First-principles data

## MoZrLi₂O₄ in #187, -3% biaxial strain in the (0001) plane
MACE-MPA-0 (machine-learned potential) results
energy difference ΔE with respect to the unstrained lattice: 19.92 meV atom⁻¹
mean in-plane normal stress in the tension-positive convention: -10.07 GPa

## ScVSi2 in Pmma, at 5 GPa
DFT-PBE results
lattice parameter along the a axis: 4.097 Å
b-axis lattice constant: 7.019 Å
c lattice constant: 4.083 Å
theoretical density: 4.301 g/cm^3
⟨d_NN⟩: 2.577 Å
shortest V–neighbor distance in the first coordination shell: 2.526 Å